* 2H-CdSe (P6₃mc) with Al substituting for 1.39% of the Cd, 2.4×10²⁰ cm⁻³, periodic array of neutral dopants, at the undoped r2SCAN+rVV10 lattice, no spin-orbit coupling: LAK on r2SCAN geometries (remark: the same calculation in HSE06 missed its lab check) optical effective mass along the c axis (undoped host, rigid bands, same electron concentration) 0.252 m_e, optical effective mass normal to c of the undoped host at the same electron density in the rigid-band approximation 0.278 m_e
* Pd2Si in P-62m, Cl trapped at a vacancy of Si, the lowest of the inequivalent Si sites, Cl next to 9 Pd: r2SCAN (remark: rough, from a coarse k-mesh) relaxation volume 9.5 Å³
* orthorhombic HfSi₂ (hafnium disilicide) in Cmcm, O-vacancy pair (Oᵢ–V_Si), vacancy on the 4c Si site whose nearest neighbor is Si at 2.58 Å: r2SCAN relaxation volume in a 216-site supercell 5.8 Å³, nearest defect atom–Si distance 1.69 Å, separation between the O defect and the vacancy center 1.65 Å, Q_Bader(O), defect atom -1.57 e
* Zr(NMe2)4 adsorbed on Si0.5Ge0.5(100)-(2×1), with one Cl on each dimer atom, coverage 0.82 per nm², intact: r2SCAN+rVV10 (remark: not checked against measurements; the gap nearly closes, so it's sensitive to the cell and method; one random arrangement of the alloy; at best metastable, as a reacted form is lower in r2SCAN+rVV10) adsorption energy, defined as E(adsorbate/surface) − E(surface) − E(free adsorbate) -0.64 eV
* platinum (111) face carrying 25% of a monolayer of N: RPBE (remark: the added element's arrangement is assumed) electron work function 5.65 eV
* AlN (aluminium nitride), Ga-Zr pair (Ga_Al–Zr_Al), charge 0, spin 1/2, about Cs symmetry, nucleus: N with 2 Al at 1.86 Å, 1 Ga at 1.92 Å and 1 Zr at 2.20 Å, 2.2 Å from the atom with the most spin: r2SCAN on HSE06 geometries CQ(¹⁴N) 1.03 MHz, spin density integrated over the atom's Voronoi cell 0.045 electrons
* surface reaction (CH₃)₂NNH₂_ads → N(CH₃)₂_ads + NH₂_ads on Rh(111) with a Cl precoverage of 6.0 × 10¹⁴ atoms/cm², 1.01 nm² cell: harmonic transition-state theory on r2SCAN+rVV10//rev-vdW-DF2 (remark: the same calculation in rev-vdW-DF2 missed its lab check on clean surfaces' barriers; the layer rearranges into a higher form than its reference, and a lower one may exist; the slab's lower magnetic state isn't used; may be too fast, as any rise to the separated fragments isn't counted) log10 kf(200 °C) in s⁻¹ 5.4, log10 kf(300 °C) in s⁻¹ 7.0, log10 kf(400 °C) in s⁻¹ 8.0
* reaction Ir(MeCp)(cod)* → Ir(cod)* + (MeCp)* on Ir(211) precovered with 7.7 NH per nm², 1.82 nm² cell, cod: 1,5-cyclooctadiene: RPBE//rev-vdW-DF2 (remark: any barrier to entering the layer is left out) apparent activation barrier, referenced to the gas-phase reactant 4.08 eV